1. ordered Cs$_{0.2}$Rb$_{0.8}$Br (100) (I4/mmm), 9.8 Å film: HSE06 ionization potential (IP) 6.18 eV
2. LiPoO2Br (P21/m), (001) surface, 7.2 Å film: SG4 ionization potential (IP) 5.68 eV
3. Cs2TlVSe4 (I-42m), (100) surface, 4.2 Å film: vdW-DF2 ionization potential (IP) 5.04 eV
4. ordered ReS0.5Se0.5Te, 2D slab: HSE06 ionization potential (IP) 5.46 eV